the reaction SiI2(CH3)2* → SiI2CH3* + CH3* on Mo(110) by r2SCAN+rVV10//rev-vdW-DF2 (remark: not checked against measurements) => reaction energy for separately adsorbed reactants and products -0.40 eV
OH-terminated amorphous Al₂O₃ (7.2 OH nm⁻²), reaction O-H* + MoCl5 → O-MoCl4* + HCl at a full inhibitor layer of iodoethane (bound by EtI + H* → C2H5* + HI; 4.5 per nm²), 1.11 nm² cell by optB88-vdW//r2SCAN+rVV10 (remark: not checked against measurements; one patch of a glass that a learned potential made; the slab has a lower form) => E(separated products) − E(separated reactants) -1.01 eV
the reaction CF2O* → CFO* + F* on Rh(211) by rev-vdW-DF2 (remark: not checked against measurements) => reaction energy for separately adsorbed reactants and products -1.00 eV
loss of one H atom from adsorbed CH₂C(CH₂)CH₂O to the Ru(101̄1) surface, leaving CH₂C(CH₂)CHO* and H* by RPBE//rev-vdW-DF2 (remark: not checked against measurements) => reaction energy for separately adsorbed reactants and products -0.46 eV